Calculated properties

At the PBEsol level, a 2D form of MoTe2 (remark: doubtful) shows an electron band mass of 0.57 m_0.

According to rVV10, GeBiSbTe4 [R-3m, #166] (+2% uniaxial deformation along [1-100], cell otherwise fixed) has an electron band mass of 0.13 m_0.